DFT results

[r2SCAN meta-GGA] Ce2N10ZnZr5 in Cm, no. 8, neutral Vac_N: change of the net moment by a vacancy = 0.00 μB
[r2SCAN meta-GGA] M-type LuO4Ta in C2/c, no. 15, neutral Vac_Ta: change of the net moment by a vacancy = 1 μB
[r2SCAN meta-GGA] AuCuHf in P4/nmm, no. 129, neutral Vac_Cu: change of the net moment by a vacancy = -0.16 μB
[r2SCAN meta-GGA] Nb24O25 in Pm-3m, neutral O vacancy: change of the net moment by a vacancy = 0.00 μB
[r2SCAN meta-GGA] Ba2HfO6Ti in Fm-3m, no. 225, neutral Vac_O: change of the net moment by a vacancy = 1.82 μB
[r2SCAN meta-GGA] Mg2Na3NbO6 in Fddd, no. 70, neutral Vac_Nb: change of the net moment by a vacancy = 1 μB
[r2SCAN meta-GGA] CoLiO8V4 in F-43m, no. 216, neutral Va_O: change of the net moment by a vacancy = 0.00 μB
[HSE06 hybrid DFT] As2O5Ti in P21/c, no. 14, neutral Vac_O: change of the net moment by a vacancy = 0.00 μB
[r2SCAN+U] K2Ni2O7Si2 in C2/m, no. 12, neutral Vac_O: change of the net moment by a vacancy = 0.00 μB
[r2SCAN meta-GGA] CoCuPt2 in R-3m, no. 166, neutral Vac_Co: change of the net moment by a vacancy = -2.02 μB
[r2SCAN meta-GGA] AgAlBiCaY4 in P21/m, no. 11, neutral Vac_Bi: change of the net moment by a vacancy = 1.31 μB
[r2SCAN meta-GGA] Sc2TeO6 in P321, neutral O vacancy: change of the net moment by a vacancy = 0.00 μB